Crystal, Symmetry, System, Functional, Result
hexagonal ReB2, "P63/mmc, hexagonal", "rhenium-site titanium (TiRe), 1 out of 8", DFT (PBE), lattice constant a 2.907 Å; length of lattice vector c 7.542 Å; average distance from the dopant site to its 8 nearest neighbors 2.280 Å; volume change per atom 0.385 %
Li4Mg3Cd, "R-3m, rhombohedral", -, DFT (PBE), "near-Fermi-level density of states (DOS, window half-width ≈ 0.4 eV) 0.367 states/eV per atom"
BaSrZn2O2S2, "Amm2, orthorhombic", "(010) surface, 5.8 Å thick film", DFT (PBEsol), ionisation energy 4.8 eV
In2AlP3, "P3m1, trigonal", "phosphorus-site tellurium (TeP) (next to 4 In), 1 out of 12", PET-MAD-S 1.6 (machine-learned potential), substitutional energy 0.4 eV
SnSSe, "Cm, monoclinic", "two-dimensional structure, number of layers: 1", DFT-LDA, directionally averaged hole effective mass (harmonic mean) 0.438 m₀
cubic BaZrO3, Pm-3m, "neutral O vacancy, 40-atom cell", DFT (PBE), mean outward NN displacement Δr around the defect 0.042 Å; maximum host-atom displacement Δr_max 0.051 Å
ThTiB4, "Cmmm, orthorhombic", "neutral boron vacancy (VB) (site 1 of 3), 24 atoms per supercell, pure elements as reference", DFT (r2SCAN), formation enthalpy 3.1 eV
CaMg2Ni3H9, "P-3m1, trigonal", -, MACE-MPA-0 (machine-learned potential), incompressibility 94 GPa